* a 5-atom Ni cluster on Rh(111), unreacted with the surface: PBEsol (remark: the same calculation in r2SCAN+rVV10 missed its lab check) energy of the heaped or upright form less the flat-lying form 1.04 eV
* tetragonal NbAl3 (I4/mmm), Si incorporated on the Nb sublattice, Strukturbericht D0_22: r2SCAN point-defect relaxation volume from a 256-site supercell calculation 4.9 Å³, separation between the defect atom and its nearest Al neighbour 2.57 Å, Δr(Si), displacement of the defect atom from the site centre 0.53 Å, Bader charge on the Si point-defect atom -2.41 e
* fluorinated m-HfO2(-111), F areal density 18.3 × 10¹⁴ cm⁻², reaction Hf* + 4 F* + HNMe2(g) → Hf vacancy + HfF3(NMe2)(g) + HF(g) at a top Hf atom (originally bonded to already come out onto the surface, 6.3 Å from its site, and has 6 F), rebuilt surface structure, A_cell = 1.31 nm²: HSE06-D3(BJ)//r2SCAN+rVV10 (remark: r2SCAN+rVV10 missed its lab check on which materials etch; the surface has many rebuilt forms, and lower ones may exist; the surface is metastable, as it has a lower form) net reaction energy per atom removed 3.68 eV
* reaction Ru(dmpd)2(g) + 3 CH3CH(CH3)OH(g) → Ru(s) + 3 CH3C(CH3)O(g) + 7 C2H4(g), dmpd: 2,4-dimethylpentadienyl: CCSD(T) with measured sublimation enthalpies heat of reaction at 298 K (ΔH) 4.15 eV
* wurtzite GaN (P63mc), O on N's site, charge +1, no free-carrier scattering, 1e20 defects/cm³, 300 K, relaxation-time approximation: PBEsol (partly with r2SCAN force constants) + T-matrix and Boltzmann transport (remark: the same calculation in r2SCAN missed its lab check on dopants that give free carriers; the defect's scattering is probably a little low) 50% accumulation frequency of the lattice thermal conductivity 2.7 THz, phonon MFP at 50% thermal conductivity accumulation 550 nm
* gas-phase reaction Al(N(CH3)2)(CH3)2 → Al(N(CH3)2)(CH3) + CH3: RPBE//PBE0-D3(BJ) (remark: not checked against measurements) 298 K enthalpy of reaction 306.8 kJ/mol
* clean (001) surface of C54-TiSi2, reaction MoCl5 → MoCl4* + Cl* at a full inhibitor layer of aniline (bound by aniline → C6H6N* + H*; 4.5 per nm²), 1.57 nm² supercell: rev-vdW-DF2//r2SCAN+rVV10 (remark: not checked against measurements; other bonds change too; the inhibitors move aside, over an unknown barrier; the slab has a lower form) energy of the adsorbed products relative to the separated reactants -0.21 eV
* the reactant complex of the gas-phase protolysis Ir(acac)(CO)2 + HN(CH3)2 → Ir(N(CH3)2)(CO)2 + Hacac, singlet; Hacac: acetylacetone (enol), acac: acetylacetonate: ωB97X-D3(BJ) H-O internuclear distance for the bond formed in going from reactants to products 1.78 Å, Mayer bond index of the H-O bond that the reaction creates 0.14
* sapphire (Al2O3), vacant O site, spin-polarized, total moment 1 μB at charge state +1 and 0 μB at charge state 0: HISS (remark: this method missed its lab check) E(+1/0) - E_VBM 4.83 eV, E_CBM - E(+1/0) 4.62 eV
* (2×1) reconstruction of clean Si(001), band of the Si-H stretch of SiH3 bonded to Si (the lower in wavenumber of 2 such; one mode per cell) at the reacting site after the step Si2H6(g) → Si2H5* + H* (at the two atoms of one dimer (bare Si and bare C)), cell area 2.4 nm²: PBEsol (remark: not checked against measurements; the product may have lower forms; rough, from few k-points) IR band intensity per simulation cell (sum over both field directions parallel to the surface) 910 km/mol
* La-doped wurtzite AlN with La on 8.33% of cation sites, confined to alternate (0001) planes, Al44La4N48 supercell, zero stress: r2SCAN+rVV10 basal-plane static dielectric constant at fixed strain 9.53, clamped static relative permittivity along the c axis 10.53
* fluorine diffusion along the Σ5 (210)[001] symmetric tilt grain boundary in fcc aluminum: PBEsol (remark: the same calculation in r2SCAN missed its lab check) Q = E_f + Em along [001] (E_f = 0 if no defect must form) 0.30 eV, Q = E_f + Em along [1-20] (E_f = 0 if no defect must form) 0.43 eV, minimum activation energy over directions, referenced to bulk diffusion -0.33 eV, Ea,gb(min) − Ea,bulk + ΔE_seg -0.98 eV
* amorphous InGaZnO_x (In/Ga/Zn molar ratio 1/3/6), O atom (bonded to 1 Ga and 3 Zn; 3.02 Å from the defect) at an O vacancy holding one H (charge -1; as H on metal; the missing O was bonded to 1 In and 2 Zn; nearest metals Zn at 1.8 Å, In at 2.1 Å, Zn at 2.8 Å, Zn at 2.8 Å and Zn at 3.0 Å): r2SCAN (remark: such values missed their lab check; a learned potential made the glass; it may ionize in a larger cell; metals trap two of the electrons, and in HSE06 such forms are almost never as stable as charge +1) ¹⁷O quadrupolar coupling constant C_Q 0.81 MHz, ηQ 0.27
* vapor-phase ligand metathesis of Rh(CH2CHCH2)(CO)2 with Zn(C2H5)2 giving Rh(C2H5)(CO)2 and Zn(CH2CHCH2)(C2H5): collision-limit rate theory on CCSD(T)//ωB97X-D3(BJ) (remark: not checked against measurements; no saddle was found, and the real rate may be far lower; one step's saddle wasn't found in DFT) upper bound on log10(k∞/cm³ molecule⁻¹ s⁻¹) at 100 °C -22.1, upper bound on log10(k∞/cm³ molecule⁻¹ s⁻¹) at 200 °C -19.2, upper bound on log10(k∞/cm³ molecule⁻¹ s⁻¹) at 300 °C -17.4, upper bound on log10(k∞/cm³ molecule⁻¹ s⁻¹) at 400 °C -16.1
* reaction Ti(CH3CH(CH3)O)4(g) + 3/2 [AlH(CH3)2]2(g) → Al3Ti(s) + 4 CH3C(CH3)O(g) + 3/4 C2H4(g) + 2 H2(g) + 9/2 CH4(g): optB88-vdW//rev-vdW-DF2 (remark: this method missed its lab check, putting depositions too far uphill) reaction energy without zero-point or thermal corrections 5.09 eV, thermodynamic driving force as ΔG of reaction at 200 °C, each gas at 1 bar -0.96 eV, thermodynamic driving force as ΔG of reaction at 300 °C, each gas at 1 bar -2.10 eV, thermodynamic driving force as ΔG of reaction at 400 °C, each gas at 1 bar -3.23 eV
* 4H-SiC, Mg–Mg defect pair (Mg_Si–Mg_Si), 4H polytype, charge -1, C1 but nearly Cs symmetry, local vibrational mode: the 2nd highest of 3, mostly of atoms other than the defect's Mg, in a phonon gap: r2SCAN (remark: the ground state's spin is unsure) fractional contribution to the mode kinetic energy from a C neighbour 2.09 Å away from the Mg of the defect 0.60, kinetic energy fraction of the mode localized on a Si atom near the defect 0.06, proportion of the vibrational mode's kinetic energy localised on the magnesium of the defect 0.05